Calculated properties

At the ωB97M-V/SMD//B3LYP-D4 level, OH⁻-mediated Si–N bond scission in the SiCN model cluster Si(NH2)3-N(CH3)SiH3 in water (3 additional explicit H₂O, etchant at 1 mol L⁻¹, associative reaction path) (remark: this method missed its lab check) shows a Gibbs energy of the fourth transition state relative to the separated reactants (Si-N breaks and 2 H transfers, 25 °C) of 63.9 kJ/mol and a free energy of the product complex with respect to the isolated reactants at 25 °C of -26.8 kJ mol⁻¹.

According to GGA-PBEsol, Al-vacancy-assisted migration of Al-site Sc in wurtzite aluminium nitride (path: the lowest for long-range travel within one plane, charge -3) (remark: a rival form or path lies close; not checked against measurements) has a lowest principal component of the activation elastic dipole tensor, transition state minus the orientation average of the ground state (positive if the crystal expands) of -13.8 eV, a second-largest eigenvalue of the migration dipole tensor P_sad − ⟨Pgs⟩, ground state averaged over its orientations, positive sign for dilation of 0.6 eV and a highest principal value of the activation elastic dipole tensor (saddle point minus orientation-averaged ground state, positive for expansion) of 8.6 eV.

According to ωB97M-V//ωB97X-D3(BJ), the product complex of the gas-phase reaction RuCp2 + Si(NH2)4 → Ru(NHSi(NH2)3)Cp + CpH (singlet; second reactant: a molecular model of an amino group; surface modeled: silicon nitride) (remark: not checked against measurements) has a H(298 K) − ΣH(free reactants, 298 K) of 158.6 kJ mol⁻¹.

At the ωB97M-V/SMD//B3LYP-D4 level, the aqueous cleavage of the Si-N bond of Si(NH2)2F-NH2 (a cluster model of silicon nitride) by acid hydrolysis with H3O⁺ (3 further explicit waters, etchant at 1 mol/L, associative path) (remark: this method missed its lab check) shows an electronic energy of the reactant complex relative to the isolated reactants of -73.6 kJ mol⁻¹, an electronic energy of TS1 (Si–O bond formation) relative to the isolated reactants of -63.5 kJ mol⁻¹, a relative electronic energy of the first intermediate (adduct, separated reactants = 0) of -103.6 kJ mol⁻¹, a ΔEel(separated reactants → adduct IM2) of -104.8 kJ mol⁻¹, an electronic energy change from the isolated reactants to transition state 2 (hydrogen transfer) of -87.8 kJ mol⁻¹ and a third-intermediate (adduct) electronic energy relative to the reactants at infinite separation of -102.1 kJ mol⁻¹.

According to HSE, missing O atom near the interface of amorphous SiO2 with amorphous InGaZnO4 (4.3 Å deep in a-SiO2 from interface 2, bonded to 2 Si, for EF at the valence band edge of a-InGaZnO4 and O2 molecules as the reservoir) (remark: one site in one model; includes a wider rearrangement of the stack; not converged with the cell's size; not checked against measurements) has a defect formation energy in charge state +2 of -0.57 eV.

At the optB88-vdW//rev-vdW-DF2 level, the reaction CH3NCH* → CH3N* + CH* on Mo/Si-terminated tetragonal MoSi2(110) (remark: not checked against measurements) shows a reaction energy for separately adsorbed reactants and products of -0.98 eV.

At the optB88-vdW//rev-vdW-DF2 level, the reaction 45/13 Al3Ta(s) + Al(CH3CH(CH2)CH3)3(g) → 37/13 Al4C3(s) + 45/13 TaC(s) + 27/2 H2(g) (remark: this method missed its lab check, putting depositions too far uphill) shows a ZPE-uncorrected reaction energy (electronic energies only) of -1.05 eV, a ΔG_rxn (200 °C, each gas at 1 bar) of -10.74 eV, a ΔG_rxn (300 °C, each gas at 1 bar) of -12.12 eV and a ΔG_rxn (400 °C, each gas at 1 bar) of -13.54 eV.

At the TASK on r2SCAN geometries level, Si3Ge (P-4m2) with Sn on 1.56% of the Ge sites (1.9×10²⁰ cm⁻³) (ordered alloy, periodic array of neutral dopants, at the undoped r2SCAN lattice, no spin-orbit coupling) (remark: the same calculation in HSE06 missed its lab check) shows a theoretical doping-induced band gap change between the host-like band edges of -0.010 eV.

According to r2SCAN+rVV10, a freestanding (-111)-oriented monoclinic Hf0.5Zr0.5O2 (P21/c) thin film with a thickness of 10 cation layers (alternating Hf and Zr planes, bare surfaces) (remark: not checked against measurements) has a d_1,2 (cation layers numbered from the higher-E_vac surface) of 3.160 Å, a d_2,3 (cation layers numbered from the higher-E_vac surface) of 3.150 Å, a d_3,4 (cation layers numbered from the higher-E_vac surface) of 3.149 Å, a d_4,5 (cation layers numbered from the higher-E_vac surface) of 3.148 Å, a d_5,6 (cation layers numbered from the higher-E_vac surface) of 3.147 Å and a d_6,7 (cation layers numbered from the higher-E_vac surface) of 3.148 Å.

According to PBEsol on HSE06 geometries, a P-on-O substitution in rocksalt magnesium monoxide (charge 0, spin 1/2, about D3d symmetry, nucleus: Mg with 6 O at 2.09 to 2.12 Å, 3.61 Å from the atom with the most spin, mean of 2 alike) has a ²⁵Mg NQCC of 0.48 MHz and a net unpaired spin inside the atomic Voronoi polyhedron of -0.001 electrons.

According to r²SCAN, Cl_O in amorphous In-Zn oxide (In:Zn = 5:1) (O site with d(O–Zn) = 1.93 Å and d(O–In) = 2.10, 2.14 Å in the defect-free cell, εF at CBM, μ = ½E(Cl2) and ½E(O2)) (remark: a learned potential made the glass; not checked against measurements; one site in one model; in a larger cell the conduction band may take its electrons; includes a lasting rearrangement of the glass) has a formation energy in charge state -1 of 3.56 eV.

According to rev-vdW-DF2, the step MoO2Cl2* + H* → MoO2Cl* + HCl* on Mo(321) with a preadsorbed H coverage of 10.8 nm⁻² (slab cell with a surface area of 1.11 nm²) (remark: this method missed its lab check on clean surfaces' barriers; a pose with a barely broken bond is lower; an adsorbed state may be short-lived; it may split as it lands; the layer rearranges into a higher form than its reference, and a lower one may exist; only an estimate, as no saddle converged) has an activation barrier from reactants adsorbed at infinite separation of 2.00 eV.

At the r2SCAN ΔSCF level, a H–Si defect pair (H_i–Si_Ga) in ZB gallium monoarsenide (charge 0, atom: As with 3 Ga at 2.46 Å and 1 Si at 2.80 Å, 2.8 Å from the defect) (remark: such values missed their lab check; one k-point can split like atoms by about 0.3 eV) shows a change in arsenic 3d binding energy from its perfect-crystal value of -0.29 eV, an initial-state term of ΔEB(As 3d) (defective minus perfect crystal) of -0.19 eV and a final-state contribution to the As 3d core-level shift relative to the perfect crystal of -0.10 eV.

At the r²SCAN level, Al at the coincidence interface of Cu(111) with Al-terminated wurtzite AlN(0001) (Γ = 1/0.72 atoms/nm², 13:9 interface supercell, twisted by 13.9°, AlN lattice strained -2.2% and -2.2%) (remark: not checked against measurements; an idealized interface, with no sites tried inside the AlN) shows a min E_seg vs. substitutional solute in bulk Cu (E_seg < 0: segregation favored) of 0.01 eV.

According to r2SCAN ΔSCF, a N–Ga defect pair (N_O–Ga_In) in bixbyite diindium trioxide (charge -1, on the In site with 6 O at 2.18 Å, atom: In with 1 N at 2.16 Å and 5 O at 2.16 to 2.29 Å, 2.2 Å from the defect) (remark: such values missed their lab check, which had only other elements) has an In 3d binding energy shift with respect to the corresponding site in the pristine bulk of -0.70 eV, a ΔEB(In 3d) relative to the perfect-crystal In site average of -0.68 eV, an initial-state contribution to the In 3d core-level shift relative to the same site in the perfect crystal of -0.58 eV and a final-state relaxation contribution to the In 3d BE shift from the perfect-lattice value at the same site of -0.12 eV.

At the a collision-limit estimate on r2SCAN-D4//PBE0-D3(BJ) level, the gas-phase reaction Mg(OEt)2 → Mg(OEt) + OEt (remark: not checked against measurements) shows a log10 of the upper limit to the high-pressure-limit rate constant (s⁻¹) at 200 °C of -21.0, a log10 of the upper limit to the high-pressure-limit rate constant (s⁻¹) at 300 °C of -14.0 and a log10 of the upper limit to the high-pressure-limit rate constant (s⁻¹) at 400 °C of -9.0.